Q: What does HSE (33% exact exchange) defect and phase energies with PBEsol corrections in mass action give for a crystal of GaAs with zinc doping of 10^17.4 per cm³, thermally annealed at 400 °C following 700 °C growth at anion share 0.38 under hydrogen at 10^−1 bar?
A: The μ − μ_sat is -0.873 eV.

Task: estimate the VASP (PBEsol) result for CuGaSe2 with 10^19.6 beryllium dopant atoms per cubic centimetre, synthesized at 950 °C with the anion share set to 1 and the copper share to 1.
Answer: μ − μ_sat -0.345 eV

Task: estimate the VASP (PBEsol with hybrid band edges) result for ZnSe, doped with 10^18 cm⁻³ Li, grown at 600 °C with anion share 0.1.
Answer: μ − μ_sat -0.252 eV

Task: estimate the HSE06 defect energies in mass-action equilibrium result for CuScO2 with 10^19.95 zinc dopant atoms per cubic centimetre, synthesized at 1100 °C with the anion share set to 1 and the copper share to 1.
Answer: μ − μ_sat 0.146 eV

Task: estimate the HSE06 defect and phase energies in mass action result for a crystal of GaSe grown at anion share 1 and a temperature of 600 °C, with cadmium doping of 10^17.5 per cm³.
Answer: μ − μ_sat 0.523 eV

Task: estimate the HSE (33% exact exchange) defect and phase energies in mass action result for GaAs with 20% GaP, doped with 10^19 cm⁻³ Be, grown at 900 °C with anion share 0.57 and 10^−1 bar of hydrogen, annealed at 550 °C.
Answer: μ − μ_sat -0.462 eV